Compound & Space group & Case & Method & Remark & Result \\
\hline
HfO2 (hafnia) & Pca2_1 & Sr–H defect pair (Sr_Hf–H_i) & HSE06 & the host may rearrange around Sr_Hf–H_i(+2) & net spin moment at charge +2 1 Bohr magnetons \\
C & Fd-3m & Ge on C's site next to P on C's site & HSE06 & - & net spin moment at charge +1 0 Bohr magnetons; net spin moment at charge 0 1 Bohr magnetons \\
zinc-blende Si0.5Ge0.5 & F-43m & B–vacancy defect pair (B_Si–Va_Si), ordered mixed crystal & HSE06 & B_Si–v_Si can rearrange into a lower defect; another spin is within 0.1 eV & net spin moment at charge -2 1 Bohr magnetons \\
molybdenite (molybdenum disulphide) & P6_3/mmc & W dopant on a Mo site & HSE06 & - & net spin moment at charge 0 0 Bohr magnetons \\